Simulation summary

With MS-PBEl, we obtain for the (100) surface of LaIr2Ga2 [P4/nmm, no. 129] (4.3 Å film) a D(E) averaged from about 0.2 eV below to about 0.2 eV above E_F of 0.480 states/eV per atom.

With HSE12s, we obtain for the (110) surface of TaTcIrAl [F-43m] (8.7 Å film) a D(E) averaged from about 0.2 eV below to about 0.2 eV above E_F of 0.383 states/eV per atom.

With r2SCAN, we obtain for CaRhBi2 [P4/nmm, no. 129] a D(E) averaged from about 0.2 eV below to about 0.2 eV above E_F of 0.674 states/eV per atom.

Calculations on the (110) surface of TiCoNiZn [F-43m, no. 216] (6.1 Å film) with HISS yield a D(E) averaged from about 0.2 eV below to about 0.2 eV above E_F of 0.495 states/eV per atom.

Calculations on the (010) surface of Co4Ni [Immm, no. 71] (5.2 Å film) with PBEsol yield a D(E) averaged from about 0.2 eV below to about 0.2 eV above E_F of 1.434 states/eV per atom, a spin polarization ratio near the Fermi energy of -77.37 % and a largest atomic spin magnetic moment of 1.880 Bohr magnetons.

Calculations on the (001) surface of Sc2CrC2 [C2/m, no. 12] (22.0 Å film) with HSE06 yield a D(E) averaged from about 0.2 eV below to about 0.2 eV above E_F of 0.414 states/eV per atom.

Calculations on the (001) surface of Ti3Nb2C4 [C2/m, no. 12] (13.1 Å film) with HSE06 yield a D(E) averaged from about 0.2 eV below to about 0.2 eV above E_F of 0.371 states/eV per atom.

With HSE06, we obtain for CuGePSe [R3m, no. 160] a D(E) averaged from about 0.2 eV below to about 0.2 eV above E_F of 0.035 states/eV per atom.

With HSE06, we obtain for the (100) surface of LaCuRhGe2 [I-4m2, no. 119] (4.2 Å film) a D(E) averaged from about 0.2 eV below to about 0.2 eV above E_F of 0.276 states/eV per atom.

With N12, we obtain for the (100) surface of HfCo2Al5 [I4/mmm, no. 139] (9.8 Å film) a D(E) averaged from about 0.2 eV below to about 0.2 eV above E_F of 0.677 states/eV per atom.

With r2SCAN, we obtain for the (110) surface of V4Fe5Ga [P4/mmm, no. 123] (8.0 Å film) (remark: doubtful) a D(E) averaged from about 0.2 eV below to about 0.2 eV above E_F of 0.834 states/eV per atom, a spin polarization ratio near the Fermi energy of -19.36 % and a largest atomic spin magnetic moment of 2.752 Bohr magnetons.

Calculations on a (10-10)-cut slab of Sc3Pt2 (about 12 Å thick, with Ag for the outermost Pt) with r2SCAN yield a D(E) averaged from about 0.2 eV below to about 0.2 eV above E_F of 0.745 states/eV per atom.